Computed values

monoclinic HfO2 (P21/c), F on O's site next to Nb on Hf's site, charge +1, spin 1/2, on the O site with 3 Hf at a mean 2.08 Å, about C1 symmetry by PBEsol on HSE06 geometries -> integrated spin density summed over all F sites 0.04 electrons, integrated spin density summed over all Hf sites 0.05 electrons, integrated spin density summed over all Nb sites 0.72 electrons, integrated spin density summed over all O sites 0.19 electrons